Simulation summary

compound	space group	functional	average electron effective mass [m_0]
ordered InSe₀.₇₅S₀.₂₅	Pm	MS-B86bl	0.13
LiMg₂NTe	P4/mmm	revTPSS	0.15
Ca₂LaTaO₆	R3̄	DFT-r2SCAN	0.79
ZnSn₃O₄	Pmm2	DFT-r2SCAN	0.46
Mo₃S₅Te	Cm	HSE06+D3(BJ)	0.63
SrMgSeTe	R3m	v2-sregTM	0.41
Ba₃TiSn₂O₉	P3̄m1	DFT-r2SCAN	0.49
ordered Rb₀.₅K₀.₅AgSe	P4mm	PBEsol+D3(BJ)-ATM	0.12
LiSbSe₂	R3̄m	DFT (LDA)	0.16
ScInSb₂Se₆	Pm	HSE06+D3(BJ)	0.39
Mg₃Se₂Te	Imm2	PBEsol+U	0.18
NaBO2	I-42d	DFT-r2SCAN	0.55